DFT results

A Co substitutional on Fe (Co(Fe)) (site 2 of 3) in Li4NbFe3O12 (P2) (1/6 substitution) was studied in r2SCAN (remark: not the ground state), where its a equals 4.823 angstrom, its unit-cell edge length b equals 8.127 angstrom, its unit cell dimension c equals 4.849 angstrom, its mean dopant–neighbour distance over the 6 closest atoms equals 1.839 angstrom and its atomic volume change ΔΩ/Ω0 equals 0.029 %. Within r2SCAN, P substituting for O (2-fold site) in NaCdVO4 (Cmcm) (1 in 16) is found to have a net magnetic moment of the simulation cell (spin only) of 1 Bohr magnetons. Within r2SCAN, Pb substituting for Ge in Ge3Si3N8 (P-6) (1 in 6) is found to have an a of 7.938 angstrom, a unit cell dimension c of 3.030 angstrom, a mean dopant–neighbour distance over the 4 closest atoms of 2.066 angstrom and an atomic volume change ΔΩ/Ω0 of 3.646 %. Y3NiIn5 (P-62m) was studied in PET-OMat-S (machine-learned potential) (remark: without LO-TO splitting), where its highest Γ-point phonon frequency equals 166 cm-1. Within PBEsol, MgRh2Si (P4/mmm) is found to have a DOS near EF (about ±0.4 eV) of 0.343 states/eV per atom. Within BLYP, the (010) surface of Mg2ZnSi (Amm2) (9.7 Å film) (remark: doubtful) is found to have a DOS near EF (about ±0.2 eV) of 0.331 states/eV per atom. Within HISS, Zr2TiSi2 (100) (P4/mbm) (3.4-Å-thick slab) is found to have a DOS near EF (about ±0.2 eV) of 0.650 states/eV per atom. V substituting for Nb in B-Nb2O5 (C2/c) (1 in 8) was studied in GW (G0W0@r2SCAN), where its calculated max. energy gap near EF equals 3.970 eV and its calculated energy gap between occupied and unoccupied states equals 3.970 eV. In the lab, Nb2O5 (phase not stated) shows a band gap of 3.4 eV (n-type). A K substitutional on La (K(La)) in La2Zn3GaGe4 (C222) (1/6 substitution) was studied in r2SCAN, where its DOS near EF (about ±0.4 eV) equals 0.260 states/eV per atom. Within SG4, Sr2Au3Al6 (10-10) (P-62m) (6.9-Å-thick slab) is found to have a workfunction of 3.31 eV. A thin film exposing the (100) face of HfZrCoAs (about 10 Å thick, orientation given in the ordered crystal's axes, with antimony in place of the outermost arsenic) was studied in HSE06, where its workfunction equals 4.14 eV. A Si substitutional on Al (Si(Al)) in Ti3ZnAl (C2/c) (1/6 substitution) was studied in r2SCAN, where its a equals 3.971 angstrom, its unit-cell edge length b equals 20.09 angstrom, its unit cell dimension c equals 3.972 angstrom, its mean dopant–neighbour distance over the 12 closest atoms equals 2.783 angstrom and its atomic volume change ΔΩ/Ω0 equals -0.753 %.